DFT results

[MACE-MPA-0 (machine-learned potential)] CsLiTa2O6 (space group R3m): bulk modulus B0 = 110 GPa
[HSE06@PBE] MgZnF4 (space group Cmmm), -0.75% biaxial strain in the (001) plane: theoretical minimum direct band gap = 7.819 eV